{"compound": "Mo3WIr2Cu2", "space_group": "C222", "method": "vdW-DF-C09", "remark": "doubtful: it includes the strain energy of another functional's geometry", "E_mix (ref. W2IrCu and Mo2IrCu, both I4/mmm) [meV/atom]": -3.675}